formula & case & theory & remark & result \\
\hline
otherwise H-covered 4H-SiC(000-1) with bilayer steps & reaction B(CH3)3(g) → B(CH3)2* + CH3* (dissociative adsorption) at two neighbouring atoms of a step's edge (bare Si and bare Si), 2.62 nm² cell & ωB97M-V//r2SCAN+rVV10 & not checked against measurements; a structure isn't fully relaxed; its electronic state is in doubt & binding energy before reaction (negative if bound) -1.46 eV; E$_{rxn}$ (product vs. separated reactants) -2.97 eV \\
2×1-reconstructed Si(001) with rebonded SB steps, otherwise H-terminated & reaction C2H2(g) → C2H2* (addition to dangling bonds; one C atom bonds to each site) at two neighbouring rebonded atoms at a step's foot (bare Si and bare Si), 4.73 nm² cell & RPBE//r2SCAN+rVV10 & not checked against measurements; one of the step's bonds has already formed & binding energy before reaction (negative if bound) -0.56 eV \\
α-cristobalite SiO2(101) with 4.9 single silanols per nm² & reaction O-SiPh(OMe)2* + H2O → O-SiPh(OH)(OMe)* + MeOH (co-reactant's ligand exchange; following O-H* + SiPh(OMe)3 → O-SiPh(OMe)2* + MeOH; the grafted Si is bonded to one O of the surface), 1.63 nm² cell & RPBE//r2SCAN+rVV10 & not checked against measurements & binding energy before reaction (negative if bound) -0.24 eV; ΔE$_{rxn}$ from the separated reactants to the separated products -0.06 eV; best-site reaction energy including product desorption, from separated reactants to separated products (best of the sites found) -0.16 eV; ΔE$_{rxn}$ from the separated reactants to the adsorbed products, prior to desorption -0.23 eV; product desorption energy 0.17 eV \\
otherwise H-covered Ge(110) & reaction Al(CH3)3(g) → Al(CH3)2* + CH3* (dissociative adsorption) at two bonded surface atoms (bare Ge and bare Ge), 1.36 nm² cell & rev-vdW-DF2//r2SCAN+rVV10 & not checked against measurements & binding energy before reaction (negative if bound) -0.58 eV; E$_{rxn}$ (product vs. separated reactants) -1.52 eV \\
β-Si$_{3}$N$_{4}$(0001) terminated with 6.0 NH$_{2}$ and 6.0 NH groups per nm² & reaction N-H* + Ti(NMe2)4 → N-Ti(NMe2)3* + HNMe2 (first ligand exchange), 1.50 nm² cell & rev-vdW-DF2//r2SCAN+rVV10 & not checked against measurements & binding energy before reaction (negative if bound) -0.71 eV; ΔE$_{rxn}$ from the separated reactants to the separated products -0.18 eV; best-site reaction energy including product desorption, from separated reactants to separated products (best of the sites found) -0.20 eV; ΔE$_{rxn}$ from the separated reactants to the adsorbed products, prior to desorption 0.13 eV \\
Si$_{0.5}$Ge$_{0.5}$ (001) surface, 2×1 reconstruction, no adsorbates & reaction BH3(g) → BH2* + H* (dissociative adsorption) at the two atoms of one dimer (bare Si and bare Si), 2.46 nm² cell & r2SCAN+rVV10 & not checked against measurements; one random arrangement of the alloy & binding energy before reaction (negative if bound) -2.16 eV; E$_{rxn}$ (product vs. separated reactants) -2.10 eV \\
F-terminated m-HfO$_{2}$(-111) (18.3 F nm⁻²) & ligand transfer F* + Zn(C2H5)2 → C2H5* + ZnF(C2H5), which hands C2H5 to a top Hf atom (originally bonded to 5 F and 3 O), 1.31 nm² cell & rev-vdW-DF2//r2SCAN+rVV10 & not checked against measurements; the starting site has a lower form; the surface is metastable, as it has a lower form & initial-state adsorption energy E$_{ads}$ (negative values indicate binding) -0.42 eV; ΔE$_{rxn}$ (separated reactants → separated products) 1.05 eV; ΔE$_{rxn}$ (separated reactants → adsorbed products, before desorption) -0.24 eV; E$_{des}$ of the gaseous product 1.30 eV \\
clean (010)-oriented β-Ga$_{2}$O$_{3}$ slab & ligand transfer O* + CCl4 → O-CCl3* + Cl*, which hands Cl to a top Ga atom (originally bonded to 3 O), 1.37 nm² cell & r2SCAN+rVV10 & not checked against measurements; the surface is metastable, as it has a lower form & initial-state adsorption energy E$_{ads}$ (negative values indicate binding) -0.92 eV; product energy with respect to the separated reactants -2.99 eV \\
hydroxylated bixbyite In2O3(111), with 3.4 bridging OH per nm² & reaction O-H* + Ti(OiPr)4 → O-Ti(OiPr)3* + iPrOH (first ligand exchange), 1.78 nm² cell & HSE06-D3(BJ)//r2SCAN+rVV10 & not checked against measurements & binding energy before reaction (negative if bound) -2.41 eV; ΔE$_{rxn}$ from the separated reactants to the separated products -1.61 eV; best-site reaction energy including product desorption, from separated reactants to separated products (best of the sites found) -1.97 eV; ΔE$_{rxn}$ from the separated reactants to the adsorbed products, prior to desorption -3.05 eV; product desorption energy 1.44 eV \\